Crystal	Space group	Case	Method	Remark	Result
HgZnSe2	R3m	(11-20) surface, 8.3 Å film	r²SCAN	-	E_vac − E_CBM 4.41 eV
HgZnO2	P3m1	(11-20) surface, 5.1 Å film	PBE0+D3(BJ)	-	computed minimum direct band gap 3.707 eV
In5GaS6	-	Ge substituting for In (Ge_In) (site 2 of 3) in a sheet, 1 in 15	r²SCAN	doubtful	ΔE_sub 2.03 eV
GaTe	-	neutral Ga-on-Te antisite in a sheet, 36-atom cell	PBE	-	distance between the outermost atomic planes 5.069 angstrom; mean outward relaxation of the nearest neighbours around the defect 0.051 angstrom; max. displacement of host atoms 0.080 angstrom